{"compound": "hydrogenated amorphous silicon, with 10% H (modelled as H12Si108)", "system": "reaction Si-H + H2S → Si-SH + H2 of one molecule with one Si-H bond, at one 1.49 Å bond picked as typical, with the attacked Si bonded to 2 H and 2 Si, and the leaving H to 1 Si", "method": "r2SCAN on r2SCAN+rVV10 geometries", "remark": "barely checked against measurements; a learned potential made the glass; probably about 0.2 eV too low, to judge by coupled cluster on molecules", "activation barrier ΔE‡ referenced to the molecule's most stable precursor state at the bond [eV]": 1.43}
{"compound": "short-circuited Rh/o-Hf0.5Zr0.5O2/Rh heterostructure (polar Pca2_1 phase, all layers (111)-oriented)", "system": "6 cation planes thick, ordered alloy, fcc Rh strained to fit the film, abrupt single-domain model, polarization counted from cubic fluorite, with 1/2 H added for each outermost cation at its top interface, polarized away from the top interface", "method": "TASK on r2SCAN+rVV10 geometries", "remark": "not checked against measurements", "out-of-plane internal field E_int in the film (positive if parallel to the polarization) [MV/cm]": 0.1}